| compound | space group | case | method | mean radial displacement of the defect's first coordination shell (positive outward) [angstrom] | maximum host-atom displacement [angstrom] |
|---|---|---|---|---|---|
| Ti₂WTa₂C₅ | R-3m | neutral point defect Vac_Ti, 40-atom supercell | r²SCAN | 0.042 | 0.120 |